DFT results

MACE-MPA-0 (machine-learned potential) predicts that Ti_Te (q = 0) (next to 3 Hf) in ordered Hf₀.₅Ti₀.₅Te₂ [P-3m1, no. 164] (24-atom supercell, referenced to the pure elements) (remark: doubtful: it includes the strain energy of another functional's geometry) has a formation energy of 2.78 eV.

DFT-LDA gives a neutral Co-on-Ti antisite in TiCrCo4 [F-43m] (24-atom cell, from the pure elements) (remark: doubtful: it includes the strain energy of another functional's geometry) a formation energy of 2.80 eV.

r2SCAN+rVV10 gives v_Li (q = 0) in Li₂RhPtGa₄ [R-3m, no. 166] (32-atom supercell, referenced to the pure elements) a formation energy of 0.57 eV.

GGA-PBEsol gives Geᵢ (q = 0) in ordered Si₀.₅Ge₀.₅ [P1, no. 1] (Ge-rich case, periodic cell with 36 atoms) (remark: doubtful) a formation energy of 2.60 eV.

r²SCAN predicts that C_Si (q = 0) in TiSi₂C₃ [I-4m2, no. 119] (54-atom supercell, referenced to the pure elements) has a formation energy of 4.45 eV.

DFT-LDA predicts that v_In (q = 0) in ordered In₀.₅Ga₀.₅Te [R-3m, no. 166] (28-atom supercell, referenced to the pure elements) has a formation energy of 0.48 eV.

r²SCAN gives Cuᵢ (q = 0) in MgCd₂ZnS₄ [Pm, no. 6] (32-atom supercell, referenced to the pure elements) a formation energy of 2.60 eV.

PBE+D3(BJ) gives a neutral Li interstitial in Al2PAs [R3m] (28-atom cell, from the pure elements) (remark: doubtful: it includes the strain energy of another functional's geometry) a formation energy of 0.16 eV.

PET-MAD-S 1.6 (machine-learned potential) predicts that Ti_Si (q = 0) in C54-TiSi₂ (Si-rich case, periodic cell with 36 atoms) has a formation energy of 2.19 eV.

MACE-MPA-0 (machine-learned potential) gives a neutral P-on-N antisite (site 2 of 3) in Ga2Al2N3P [P3m1] (32-atom cell, from the pure elements) a formation energy of 2.55 eV.

GGA-PBEsol predicts that Hᵢ (q = 0) in A15 Nb₃Ge (Ge-rich case, periodic cell with 32 atoms) has a formation energy of -0.42 eV.

GGA-PBE gives a neutral Te vacancy in Cd3SSeTe [P3m1] (24-atom cell, from the pure elements) (remark: doubtful: it includes the strain energy of another functional's geometry) a formation energy of 1.42 eV.

GGA-PBE gives Agᵢ (q = 0) in Ag₃In [Cmmm, no. 65] (32-atom supercell at +0.5% equibiaxial strain parallel to (110), In-rich growth conditions) (remark: doubtful: it includes the strain energy of another functional's geometry) a formation energy of 3.20 eV.

PET-MAD-S 1.6 (machine-learned potential) predicts that a neutral Cu interstitial in TaMoS4 [P-6m2] (24-atom cell, from the pure elements) (remark: doubtful: it includes the strain energy of another functional's geometry) has a formation energy of 0.42 eV.

GGA-PBEsol gives v_Au (q = 0) in Au [Fm-3m, no. 225] (27-atom supercell, referenced to the pure elements) a formation energy of 0.44 eV. In experiments on Au (Fm-3m), the vacancy formation energy is 1 eV (average of experimental values).

GGA-PBEsol gives v_Zn (q = 0) (site 3 of 3) in HgZn₃Se₂Te₂ [Pmm2, no. 25] (32-atom supercell, referenced to the pure elements) a formation energy of 2.37 eV.

MACE-MPA-0+D3(BJ) (machine-learned potential) predicts that a neutral S vacancy (6-fold site) in Bi4S3Te3 [P-1] (30-atom cell, from the pure elements) has a formation energy of 2.07 eV.

PBE+D3(BJ) predicts that a neutral Sb vacancy (next to 3 Al and 1 Ga) in GaAlSb2 [R3m] (28-atom cell, from the pure elements) (remark: doubtful: it includes the strain energy of another functional's geometry) has a formation energy of 3.27 eV.

GGA-PBEsol gives v_Ge (q = 0) in ordered CoGe₀.₂₅Si₀.₇₅ [R3, no. 146] (32-atom supercell, referenced to the pure elements) a formation energy of 2.21 eV.

DFT-LDA predicts that v_Ru (q = 0) in cubic RuTe₂ (Te-rich case, periodic cell with 24 atoms) (remark: doubtful: it includes the strain energy of another functional's geometry) has a formation energy of 1.26 eV.

SevenNet-0+D3(BJ) (machine-learned potential) predicts that a neutral As-on-In antisite (site 2 of 3) in In3Al3PAs5 [Pmm2] (24-atom cell, from the pure elements) has a formation energy of 1.02 eV.

vdW-DF2 predicts that Pᵢ (q = 0) in marcasite-type RuP₂ (Ru-rich case, periodic cell with 24 atoms) (remark: doubtful: it includes the strain energy of another functional's geometry) has a formation energy of 7.75 eV.

PET-MAD-S 1.6 (machine-learned potential) gives Mo_Hf (q = 0) in Hf₂NbMoN₄ [P-6m2, no. 187] (32-atom supercell, referenced to the pure elements) a formation energy of 2.83 eV.

AM05 gives a neutral Cu interstitial in LuNiP [F-43m] (24-atom cell, from the pure elements) (remark: doubtful: it includes the strain energy of another functional's geometry) a formation energy of 1.62 eV.